DFT results

InAl3PAs3 (#25), Mg replacing In (Mg_In), 1/4 substitution / DFT (r2SCAN) / length of lattice vector a 4.007 Å / b-axis lattice constant 4.018 Å / lattice parameter c 11.64 Å / average distance from the dopant site to its 4 nearest neighbors 2.570 Å / change in cell volume per atom -0.436 %